* NbC in F-43m, (110) surface, 8.5 Å film: LDA (remark: doubtful: it includes the strain energy of another functional's geometry) E_surf 2.32 J m⁻² [measured: NbC (Fm-3m): mean surface energy 2.35 J/m²]
* Ca4BiSbO in Cmcm: rSCAN (remark: doubtful: it includes the strain energy of another functional's geometry) formation enthalpy -1.78 eV per atom
* InGa3O6 in R3, Mg substituting for Ga (site 1 of 3), 1 in 12: revPBE (remark: doubtful: it includes the strain energy of another functional's geometry) ΔE_sub 0.07 eV
* Ge3Si3N8 in R-3m, Al substituting for Si (6-fold site), 1 in 6: GGA-PBEsol ΔE_sub 1.06 eV